At the r²SCAN level, Cu incorporated on an interfacial Al lattice site in a commensurate Al3Sc(111)/Ru(0001) heterostructure (one solute atom per 0.87 nm², matched at 3:13 surface cells, rotated by 16.1°, Ru strained by 2.7% and 2.7%) (remark: not checked against measurements; an idealized interface, with no sites tried inside the Ru) shows a segregation energy from a substitutional site in bulk Al3Sc (negative if bound) (most stable site) of 0.14 eV.
At the r²SCAN level, Ti occupying Al sites at the coincidence-lattice interface of Al3Sc(111) against N-terminated TiN(111) (substituting on the most open Al site, one solute atom per 0.87 nm², matched at 1:4 surface cells, rotated by 0°, TiN strained by -3.4% and -3.4%) (remark: not checked against measurements; an idealized interface, with no sites tried inside the TiN) shows a segregation energy from a substitutional site in bulk Al3Sc (negative if bound) of 0.01 eV.
At the GGA-PBEsol level, the Σ5 (310)[001] symmetric tilt CSL boundary in L1₂ Al3Sc with Al substituted by Mo (one solute atom per 1.06 nm²) (remark: not checked against measurements) shows a segregation energy from a substitutional site in bulk Al3Sc (negative if bound) (most stable site) of -1.48 eV.
According to GGA-PBEsol, Co incorporated on an interfacial Al lattice site in a commensurate Al3Sc(111)/Ti(0001) heterostructure (one solute atom per 0.87 nm², matched at 1:4 surface cells, rotated by 0°, Ti strained by -1.6% and -1.6%) (remark: not checked against measurements; an idealized interface, with no sites tried inside the Ti) has a segregation energy from a substitutional site in bulk Al3Sc (negative if bound) (most stable site) of 0.28 eV.